Simulation summary

Task: estimate the r2SCAN result for LaPdPt2 (P4/mmm).
Answer: magnitude of CQ(Pd) 179 MHz and position of the highest-frequency peak in the palladium NQR spectrum 53.7 MHz

Task: estimate the r2SCAN result for PdCuIn4 (I422).
Answer: magnitude of CQ(Cu) 20.5 MHz, position of the highest-frequency peak in the copper NQR spectrum 10.3 MHz, main component Vzz of the EFG tensor at In -8.05 ×10²¹ V/m², (Vxx − Vyy)/Vzz at the In site 0.03, magnitude of CQ(In) 150 MHz and position of the highest-frequency peak in the indium NQR spectrum 25.0 MHz

Q: What does r2SCAN give for LaMgCu2Zn (I-4m2)?
A: The magnitude of CQ(Mg) is 3.98 MHz, the position of the highest-frequency peak in the magnesium NQR spectrum is 1.19 MHz, the main component Vzz of the EFG tensor at Cu is -4.37 ×10²¹ V/m², the (Vxx − Vyy)/Vzz at the Cu site is 0.51, the magnitude of CQ(Cu) is 23.2 MHz and the position of the highest-frequency peak in the copper NQR spectrum is 12.1 MHz.

Task: estimate the r2SCAN result for MgIn2Al (I-4m2).
Answer: magnitude of CQ(Al) 0.303 MHz and position of the highest-frequency peak in the aluminum NQR spectrum 0.091 MHz

Q: What does r2SCAN give for La12Co6Sn (Im-3)?
A: The magnitude of CQ(Co) is 38.8 MHz, the position of the highest-frequency peak in the cobalt NQR spectrum is 8.31 MHz, the main component Vzz of the EFG tensor at Sn is 0.04 ×10²¹ V/m² and the (Vxx − Vyy)/Vzz at the Sn site is 0.85.

Q: What does r2SCAN give for CaLa2Rh2 (P4/mbm)?
A: The magnitude of CQ(La) is 19.6 MHz, the position of the highest-frequency peak in the lanthanum NQR spectrum is 3.88 MHz, the main component Vzz of the EFG tensor at Rh is 2.44 ×10²¹ V/m² and the (Vxx − Vyy)/Vzz at the Rh site is 0.06.

Q: What does r2SCAN give for La2MgSnO6 (P2_1/c)?
A: The magnitude of CQ(Mg) is 0.564 MHz, the position of the highest-frequency peak in the magnesium NQR spectrum is 0.152 MHz, the main component Vzz of the EFG tensor at Sn is -1.46 ×10²¹ V/m² and the (Vxx − Vyy)/Vzz at the Sn site is 0.87.

Q: What does r2SCAN+rVV10 give for Cs2AuI6Br (I4/mmm)?
A: The magnitude of CQ(Br) is 568 MHz and the position of the highest-frequency peak in the bromine NQR spectrum is 284 MHz.

Q: What does r2SCAN give for BaGeTeO6 (P-31c)?
A: The magnitude of CQ(Ge) is 3.98 MHz, the position of the highest-frequency peak in the germanium NQR spectrum is 0.663 MHz, the main component Vzz of the EFG tensor at Te is 2.40 ×10²¹ V/m², the (Vxx − Vyy)/Vzz at the Te site is 0.00, the main component Vzz of the EFG tensor at O is 10.1 ×10²¹ V/m² and the (Vxx − Vyy)/Vzz at the O site is 0.79.

Task: estimate the r2SCAN+U result for Na2NiOsO6 (P21/c).
Answer: magnitude of CQ(Ni) 1.30 MHz and position of the highest-frequency peak in the nickel NQR spectrum 0.692 MHz

Q: What does r2SCAN give for VRhGa (P-62m)?
A: The magnitude of CQ(Ga) is 34.0 MHz and the position of the highest-frequency peak in the gallium NQR spectrum is 17.0 MHz.

Q: What does r2SCAN give for YSc2AlN (P4/mmm)?
A: The magnitude of CQ(N) is 0.240 MHz and the position of the highest-frequency peak in the nitrogen NQR spectrum is 0.180 MHz.

Q: What does r2SCAN give for Mg2PdCuGe2 (Ibam)?
A: The magnitude of CQ(Pd) is 40.2 MHz, the position of the highest-frequency peak in the palladium NQR spectrum is 11.9 MHz, the main component Vzz of the EFG tensor at Cu is -1.52 ×10²¹ V/m², the (Vxx − Vyy)/Vzz at the Cu site is 0.15, the magnitude of CQ(Cu) is 8.08 MHz and the position of the highest-frequency peak in the copper NQR spectrum is 4.06 MHz.

Task: estimate the r2SCAN result for Sr10MgRu4O20 (I4/m).
Answer: magnitude of CQ(Ru) 54.8 MHz and position of the highest-frequency peak in the ruthenium NQR spectrum 15.3 MHz

Q: What does r2SCAN give for Na2Cr3NbSe8 (P2/m)?
A: The magnitude of CQ(Nb) is 16.4 MHz and the position of the highest-frequency peak in the niobium NQR spectrum is 2.55 MHz.

Q: What does r2SCAN give for Mg2Pd3Si (R-3m)?
A: The magnitude of CQ(Pd) is 174 MHz, the position of the highest-frequency peak in the palladium NQR spectrum is 47.3 MHz, the main component Vzz of the EFG tensor at Si is -3.97 ×10²¹ V/m² and the (Vxx − Vyy)/Vzz at the Si site is 0.00.

Task: estimate the r2SCAN result for La2MgAu3Sn4 (P-4m2).
Answer: magnitude of CQ(Mg) 5.74 MHz and position of the highest-frequency peak in the magnesium NQR spectrum 1.72 MHz

Q: What does r2SCAN+rVV10 give for Rb2CuAuBr2Cl4 (I4/mmm)?
A: The magnitude of CQ(Cu) is 21.2 MHz, the position of the highest-frequency peak in the copper NQR spectrum is 10.6 MHz, the main component Vzz of the EFG tensor at Br is 28.1 ×10²¹ V/m², the (Vxx − Vyy)/Vzz at the Br site is 0.00, the magnitude of CQ(Br) is 210 MHz and the position of the highest-frequency peak in the bromine NQR spectrum is 105 MHz.

Q: What does r2SCAN+U give for SrInPuCl6 (P-31c)?
A: The magnitude of CQ(In) is 12.4 MHz, the position of the highest-frequency peak in the indium NQR spectrum is 2.02 MHz, the main component Vzz of the EFG tensor at Cl is -3.78 ×10²¹ V/m², the (Vxx − Vyy)/Vzz at the Cl site is 0.85, the magnitude of CQ(Cl) is 7.47 MHz and the position of the highest-frequency peak in the chlorine NQR spectrum is 4.16 MHz.

Q: What does r2SCAN give for LaSc2Zn3 (P4/mmm)?
A: The magnitude of CQ(Sc) is 3.84 MHz and the position of the highest-frequency peak in the scandium NQR spectrum is 0.822 MHz.

Task: estimate the r2SCAN result for PaNi2H6 (P6/mmm).
Answer: magnitude of CQ(H) 0.017 MHz and position of the highest-frequency peak in the hydrogen NQR spectrum 0.014 MHz

Task: estimate the r2SCAN+rVV10 result for TlInZrCl6 (P-31c).
Answer: magnitude of CQ(Cl) 10.2 MHz and position of the highest-frequency peak in the chlorine NQR spectrum 5.71 MHz

Q: What does r2SCAN+U give for Mg30CrVO32 (P4/mmm)?
A: The magnitude of CQ(V) is 0.412 MHz and the position of the highest-frequency peak in the vanadium NQR spectrum is 0.088 MHz.

Q: What does r2SCAN give for Gd3Mg3Hg2Zn (P-62m)?
A: The magnitude of CQ(Mg) is 2.22 MHz, the position of the highest-frequency peak in the magnesium NQR spectrum is 0.616 MHz, the main component Vzz of the EFG tensor at Zn is 1.79 ×10²¹ V/m², the (Vxx − Vyy)/Vzz at the Zn site is 0.52, the magnitude of CQ(Zn) is 5.28 MHz and the position of the highest-frequency peak in the zinc NQR spectrum is 1.51 MHz.

Q: What does r2SCAN give for La2Cu2Zn (C2/c)?
A: The magnitude of CQ(Cu) is 32.9 MHz, the position of the highest-frequency peak in the copper NQR spectrum is 16.5 MHz, the main component Vzz of the EFG tensor at Zn is -1.69 ×10²¹ V/m², the (Vxx − Vyy)/Vzz at the Zn site is 0.18, the magnitude of CQ(Zn) is 4.99 MHz and the position of the highest-frequency peak in the zinc NQR spectrum is 1.49 MHz.

Task: estimate the r2SCAN result for CaZnO2 (Pna21).
Answer: magnitude of CQ(Zn) 6.25 MHz and position of the highest-frequency peak in the zinc NQR spectrum 1.76 MHz

Q: What does r2SCAN give for MgNi2RhN (P4/mmm)?
A: The magnitude of CQ(Ni) is 18.8 MHz, the position of the highest-frequency peak in the nickel NQR spectrum is 9.95 MHz, the main component Vzz of the EFG tensor at Rh is 2.16 ×10²¹ V/m², the (Vxx − Vyy)/Vzz at the Rh site is 0.00, the main component Vzz of the EFG tensor at N is 0.74 ×10²¹ V/m² and the (Vxx − Vyy)/Vzz at the N site is 0.00.

Q: What does r2SCAN give for HfMn4P2 (P4_2/mnm)?
A: The magnitude of CQ(Mn) is 26.2 MHz, the position of the highest-frequency peak in the manganese NQR spectrum is 7.83 MHz, the main component Vzz of the EFG tensor at P is 2.20 ×10²¹ V/m² and the (Vxx − Vyy)/Vzz at the P site is 0.35.

Task: estimate the r2SCAN result for BaZn3ScGaO7 (P63mc).
Answer: magnitude of CQ(Zn) 10.8 MHz, position of the highest-frequency peak in the zinc NQR spectrum 2.94 MHz, main component Vzz of the EFG tensor at Sc 0.79 ×10²¹ V/m², (Vxx − Vyy)/Vzz at the Sc site 0.00, magnitude of CQ(Sc) 4.18 MHz and position of the highest-frequency peak in the scandium NQR spectrum 0.896 MHz

Task: estimate the r2SCAN+rVV10 result for C26H30N2NiO4P2S4 (P-1).
Answer: magnitude of CQ(Ni) 13.3 MHz, position of the highest-frequency peak in the nickel NQR spectrum 6.90 MHz, main component Vzz of the EFG tensor at P 4.89 ×10²¹ V/m² and (Vxx − Vyy)/Vzz at the P site 0.51

Q: What does r2SCAN give for CaScHf2N4 (Imma)?
A: The magnitude of CQ(Sc) is 4.25 MHz and the position of the highest-frequency peak in the scandium NQR spectrum is 0.895 MHz.

Task: estimate the r2SCAN result for LaCuPO (P4/nmm).
Answer: magnitude of CQ(O) 0.638 MHz and position of the highest-frequency peak in the oxygen NQR spectrum 0.192 MHz